Simulation summary

crystal	symmetry	method	remark	result
monoclinic SbInSe3	P2_1/m, no. 11	r2SCAN-L	-	volume per atom 28 Å³/atom
monoclinic KVBr6	C2/m, no. 12	HSE	without LO-TO splitting	ω_max(Γ) 252 cm^-1